First-principles data

With GGA-PBEsol, we obtain for tetragonal ZrZn₂In (space group P4/mmm, #123) a density of 7.901 g/cm^3, a mean nearest-neighbor separation of 2.914 Å, a unit cell dimension a of 4.168 Å, a unit-cell parameter c of 4.075 Å and a ⟨dNN⟩ (In site, 12-fold coordination) of 2.925 Å.
Calculations on cubic CoTiF₆ (space group Fm3̄m, #225) (-3% isotropic strain within the (001) plane) with r²SCAN (remark: not the ground state) yield a density of 3.305 g/cm^3, a mean nearest-neighbor separation of 1.857 Å, a shortest Ti–neighbor distance in the first coordination shell of 1.843 Å and a maximum first-shell Ti–neighbour separation r_max of 1.864 Å.
Calculations on orthorhombic PtCd₄ (space group Ccce, #68) with LDA yield a density of 9.675 g/cm^3, a mean nearest-neighbor separation of 2.693 Å, a unit cell dimension a of 6.013 Å, a b lattice parameter of 12.22 Å, a unit-cell parameter c of 6.023 Å and a ⟨dNN⟩ (Cd site, 2-fold coordination) of 2.696 Å.
Calculations on trigonal Cd₅ZnS₅Se (space group P3m1, #156) with GGA-PBEsol yield a density of 4.914 g/cm^3, a mean nearest-neighbor separation of 2.485 Å, a unit cell dimension a of 4.092 Å, a unit-cell parameter c of 20.20 Å and a ⟨dNN⟩ (Zn site, 4-fold coordination) of 2.414 Å.
With GGA-PBEsol, we obtain for trigonal Ta₃NbAl₈ (space group P3m1, #156) a density of 7.623 g/cm^3, a mean nearest-neighbor separation of 2.647 Å, a unit cell dimension a of 5.086 Å, a unit-cell parameter c of 8.280 Å and a ⟨dNN⟩ (Al site, 6-fold coordination) of 2.552 Å.
With GGA-PBEsol, we obtain for monoclinic CdSn₂Se₂Te (space group C2/c, #15) (ordered, space group C2, 56% unlike pairs) a density of 6.590 g/cm^3, a mean nearest-neighbor separation of 2.888 Å, a unit cell dimension a of 7.390 Å, a b lattice parameter of 12.49 Å, a unit-cell parameter c of 7.386 Å and a conventional-cell β of 110.1 degrees.
With GGA-PBEsol, we obtain for monoclinic In₂NP (space group Cm, #8) a density of 5.708 g/cm^3, a mean nearest-neighbor separation of 2.274 Å, a unit cell dimension a of 14.07 Å, a b lattice parameter of 3.848 Å, a unit-cell parameter c of 6.643 Å and a conventional-cell β of 117.3 degrees.
Calculations on tetragonal InVO₄ (space group I4₁/amd, #141) with GGA-PBEsol yield a density of 5.197 g/cm^3, a mean nearest-neighbor separation of 1.783 Å, a unit cell dimension a of 6.816 Å, a unit-cell parameter c of 6.322 Å and a ⟨dNN⟩ (In site, 8-fold coordination) of 2.306 Å. As measured, InVO4 (phase not stated) has a density of 4.61 g/cm³ (crystalline phase).